Hf₂Os₃P (P6₃/mmc, hexagonal) was studied in DFT-r2SCAN, where its formation energy equals -0.48 eV/atom.